We ran HSE06 ΔSCF on r²SCAN+rVV10 geometries on a Mo atom (bonded to 6 F, and to O of the surface) of intact adsorbed MoF6 on amorphous HfO2 with 6.7 OH groups/nm² (coverage 0.84 per nm²) (remark: its lab check passed, but had no case like this; one small patch, and a learned potential made the glass; partly dissociated, with a bond stretched by over 18%; its calibration, in a metal, may not carry over; a bond of the surface opens; less sure, as electrons probably drifted into a level that the hole pulls down; functionals disagree widely; less sure for a transition metal in a compound) and found that its Mo 3d5/2 core-electron binding energy (CEBE) from the adsorbate-free substrate's vacuum level on a scale anchored to one measured line is 239.98 eV. When a Mo atom (in Cl3MoO; bonded to O and 3 Cl, and to 2 O of the surface) of reacted MoOCl4 (split into Cl3MoO (on Mo and O) and Cl (on Mo)) on Mo(110)-(2×1)-O (θ = 1/2, 3-fold hollow sites) (coverage 0.89 per nm²) is calculated with r²SCAN ΔSCF on r²SCAN+rVV10 geometries (remark: its lab check passed, but had no case like this; other products may be lower; less sure for a transition metal in a compound), the Mo 3d5/2 XPS peak position on a Fermi-referenced binding-energy scale calibrated with one measured line is 229.45 eV, the XPS chemical shift of Mo 3d5/2 from the substrate component is 1.55 eV, the Mo 3d5/2 initial-state shift vs. the substrate line is 1.57 eV and the final-state term of ΔEB(Mo 3d5/2) relative to the substrate peak is -0.02 eV. When a Mo atom (in Cl4Mo; bonded to 4 Cl, and to N of the surface) of the adsorbed product of the step MoCl5 → MoCl4* + Cl* on bare TiN(100) (coverage 0.86 per nm²) is calculated with r²SCAN ΔSCF on r²SCAN+rVV10 geometries (remark: its lab check passed, but had no case like this; its calibration, in a metal, may not carry over; the product may have lower forms; about the mean of a spin-split line; less sure for a transition metal in a compound), the Mo 3d5/2 XPS peak position on a Fermi-referenced binding-energy scale calibrated with one measured line is 228.25 eV. When a Mo atom (in Cl3Mo; bonded to 3 Cl, and to 4 Si and 3 Co of the surface) of reacted MoCl5 (split into Cl3Mo (on Co and Si), Cl (on Co and Si) and Cl (on Si)) on adsorbate-free (111) surface of CoSi2 with Si/Co/Si as its top three atomic layers (coverage 0.91 per nm²) is calculated with PBEsol ΔSCF on r²SCAN+rVV10 geometries (remark: its lab check passed, but had no case like this; its calibration, in a metal, may not carry over; other products may be lower; less sure for a transition metal in a compound), the Mo 3d5/2 XPS peak position on a Fermi-referenced binding-energy scale calibrated with one measured line is 227.49 eV.